Calculated properties

| Crystal | Symmetry | System | Method | Remark | Result |
|---|---|---|---|---|---|
| rhombohedral K8Na3Tl13 | R-3m, #166 | neutral Tl vacancy (next to 5 K, 1 Na and 6 Tl), 24-atom cell, from the pure elements | DFT (PBEsol) | - | formation energy 0.93 eV |
| orthorhombic WV2IrO8 | Imm2, #44 | - | DFT (r2SCAN) | doubtful | volume 10.5 Å³/atom |